Al2W3 in C2/m, using the Ti2W3 cell parameters
functional: DFT-PBEsol
mean nearest-neighbor separation: 2.696 angstrom
Al-site bond length averaged over the 14 nearest neighbours: 2.909 angstrom

TaVO5 in Cmmm, using the TaNbO5 cell parameters
functional: DFT-PBE
mean nearest-neighbor separation: 1.901 angstrom
V-site bond length averaged over the 5 nearest neighbours: 1.901 angstrom

SnCl5, freestanding sheet
functional: DFT-PBEsol
mean nearest-neighbor separation: 2.608 angstrom
vertical distance between the top and bottom atoms: 5.112 angstrom
cell length a: 3.657 angstrom
cell parameter along the b axis: 13.57 angstrom
average distance from the Cl site to its first coordination shell: 2.918 angstrom

V3Co3SnGeSi2 in Pm, on the lattice of Mo3Co3SnGeSi2
functional: DFT-PBEsol
remark: doubtful
mean nearest-neighbor separation: 2.336 angstrom
average distance from the V site to its first coordination shell: 2.685 angstrom

Ru3Rh2NiAl6 in Immm, +3% shear deformation between [001] and [100]
functional: DFT-PBE
mean nearest-neighbor separation: 2.567 angstrom
d_min(Rh–first shell): 2.578 angstrom
longest Rh–neighbour distance in the first coordination sphere: 2.587 angstrom

In2O3 in P3121, (11-20) in-plane biaxial strain of +1%, no out-of-plane cell relaxation
functional: DFT-r2SCAN
mean nearest-neighbor separation: 2.143 angstrom
d_min(O–first shell): 2.127 angstrom
longest O–neighbour distance in the first coordination sphere: 2.278 angstrom

ordered Mg0.5Zn0.5O in C2, +1.5% [010] uniaxial strain, lateral dimensions fixed
functional: DFT-PBEsol
mean nearest-neighbor separation: 1.980 angstrom
d_min(Mg–first shell): 1.975 angstrom
longest Mg–neighbour distance in the first coordination sphere: 1.986 angstrom

ZrS2, sheet, +2% biaxial strain in its plane
functional: DFT-PBE
mean nearest-neighbor separation: 2.587 angstrom
vertical distance between the top and bottom atoms: 2.827 angstrom
d_min(Zr–first shell): 2.587 angstrom
longest Zr–neighbour distance in the first coordination sphere: 2.587 angstrom

In3Ga2AlP6 in Cm, using the In3Ga2AlAs6 cell parameters
functional: DFT-PBE
mean nearest-neighbor separation: 2.526 angstrom
P-site bond length averaged over the 4 nearest neighbours: 2.584 angstrom

ScTaCl8 in P2, +4.5% shear deformation between [010] and [100]
functional: PBE+D3(BJ)
mean nearest-neighbor separation: 2.341 angstrom
d_min(Ta–first shell): 2.258 angstrom
longest Ta–neighbour distance in the first coordination sphere: 2.504 angstrom

SnGeRhVS6, freestanding sheet
functional: DFT-PBE
mean nearest-neighbor separation: 2.353 angstrom
vertical distance between the top and bottom atoms: 3.793 angstrom
cell length a: 6.230 angstrom
S-site bond length averaged over the 3 nearest neighbours: 2.419 angstrom

Li4GeO4 in P-1, using the Li4SiO4 cell parameters
functional: DFT-PBEsol
mean nearest-neighbor separation: 1.827 angstrom
Ge-site bond length averaged over the 4 nearest neighbours: 1.755 angstrom

beta-AgAlO2, (010) in-plane biaxial strain of +2.4%, no out-of-plane cell relaxation
functional: DFT-PBEsol
mean nearest-neighbor separation: 1.921 angstrom
d_min(Ag–first shell): 2.336 angstrom
longest Ag–neighbour distance in the first coordination sphere: 2.535 angstrom

PbZrO3 in Amm2, (010) in-plane biaxial strain of +1%, no out-of-plane cell relaxation
functional: DFT-PBEsol
mean nearest-neighbor separation: 2.103 angstrom
d_min(O–first shell): 2.020 angstrom
longest O–neighbour distance in the first coordination sphere: 2.218 angstrom

Zr2NiP in P21/m, (001) in-plane biaxial strain of +2.4%, no out-of-plane cell relaxation
functional: DFT-PBE
mean nearest-neighbor separation: 2.540 angstrom
d_min(Zr–first shell): 2.701 angstrom
longest Zr–neighbour distance in the first coordination sphere: 2.888 angstrom

Nb4SiSe4, freestanding sheet
functional: DFT-PBEsol
mean nearest-neighbor separation: 2.578 angstrom
vertical distance between the top and bottom atoms: 6.944 angstrom
cell length a: 4.677 angstrom
cell parameter along the b axis: 9.819 angstrom
Se-site bond length averaged over the 4 nearest neighbours: 2.677 angstrom

TaMoSe3Te, freestanding sheet, under an in-plane biaxial strain of +1%
functional: DFT-r2SCAN
mean nearest-neighbor separation: 2.593 angstrom
vertical distance between the top and bottom atoms: 3.500 angstrom
d_min(Se–first shell): 2.549 angstrom
longest Se–neighbour distance in the first coordination sphere: 2.603 angstrom

InBCO, freestanding sheet
functional: DFT-PBEsol
mean nearest-neighbor separation: 1.881 angstrom
vertical distance between the top and bottom atoms: 3.394 angstrom
cell length a: 2.983 angstrom
In-site bond length averaged over the 4 nearest neighbours: 2.089 angstrom

SrPbHf2O6 in P4/mmm, using the SrCaHf2O6 cell parameters
functional: DFT (LDA)
mean nearest-neighbor separation: 2.177 angstrom
Pb-site bond length averaged over the 12 nearest neighbours: 2.876 angstrom

Ga3AlN4 in P3m1, +2.4% biaxial strain in the (10-10) plane, other dimensions held
functional: DFT-PBEsol
mean nearest-neighbor separation: 1.950 angstrom
d_min(N–first shell): 1.933 angstrom
longest N–neighbour distance in the first coordination sphere: 1.999 angstrom

PbAlSiH in P3m1, using the BaAlSiH cell parameters
functional: rVV10
mean nearest-neighbor separation: 2.169 angstrom
Pb-site bond length averaged over the 3 nearest neighbours: 2.690 angstrom

ScTe3, freestanding sheet
functional: DFT-r2SCAN
mean nearest-neighbor separation: 2.802 angstrom
vertical distance between the top and bottom atoms: 7.154 angstrom
cell length a: 3.760 angstrom
cell parameter along the b axis: 6.078 angstrom
Sc-site bond length averaged over the 8 nearest neighbours: 3.045 angstrom

TiSnSe3Te in P3m1, using the HfSnSe3Te cell parameters
functional: PBE+D3(BJ)
mean nearest-neighbor separation: 2.692 angstrom
Ti-site bond length averaged over the 6 nearest neighbours: 2.700 angstrom

In2GaP2Sb in I4mm, on the lattice of In2GaAs2Sb
functional: DFT-PBE
mean nearest-neighbor separation: 2.646 angstrom
P-site bond length averaged over the 6 nearest neighbours: 2.869 angstrom

TiCuInAl in P4mm, using the MnCuInAl cell parameters
functional: DFT-PBE
mean nearest-neighbor separation: 2.623 angstrom
Ti-site bond length averaged over the 13 nearest neighbours: 2.888 angstrom

zinc-blende AlP in F-43m, +3% biaxial strain in the (111) plane, other dimensions held
functional: DFT-PBEsol
mean nearest-neighbor separation: 2.394 angstrom
d_min(Al–first shell): 2.394 angstrom
longest Al–neighbour distance in the first coordination sphere: 2.424 angstrom

SnHf3O8 in Immm, on the lattice of SnGe3O8
functional: DFT-PBEsol
mean nearest-neighbor separation: 1.926 angstrom
Hf-site bond length averaged over the 6 nearest neighbours: 1.951 angstrom

ordered ZrSi0.5Ge0.5 in Pmmm, using the Ti2SiGe cell parameters
functional: DFT-PBEsol
mean nearest-neighbor separation: 2.615 angstrom
Zr-site bond length averaged over the 12 nearest neighbours: 2.774 angstrom

Bi2ScSbSe2Te4, sheet, +1.5% biaxial strain in its plane
functional: DFT-PBE
mean nearest-neighbor separation: 2.922 angstrom
vertical distance between the top and bottom atoms: 7.146 angstrom
d_min(Sb–first shell): 2.915 angstrom
longest Sb–neighbour distance in the first coordination sphere: 3.312 angstrom

Ga4TeSeS2, freestanding sheet
functional: DFT-PBE
mean nearest-neighbor separation: 2.425 angstrom
vertical distance between the top and bottom atoms: 5.054 angstrom
cell length a: 3.813 angstrom
cell parameter along the b axis: 6.559 angstrom
Ga-site bond length averaged over the 4 nearest neighbours: 2.479 angstrom

VO2Br in P4/mmm, using the TaO2Br cell parameters
functional: DFT-PBE
mean nearest-neighbor separation: 2.123 angstrom
V-site bond length averaged over the 4 nearest neighbours: 1.946 angstrom

InCuSc2O4 in P-6m2, using the InCuGa2O4 cell parameters
functional: DFT-PBE
mean nearest-neighbor separation: 1.985 angstrom
Sc-site bond length averaged over the 6 nearest neighbours: 2.058 angstrom